First-principles data

Within LAK, an Au-for-Pd substitution in C15 Laves phase Pd2Ba (space group Fd-3m, #227) (1/16 substitution) (remark: doubtful: it includes the strain energy of another functional's geometry) is found to have a substitution energy of 0.02 eV.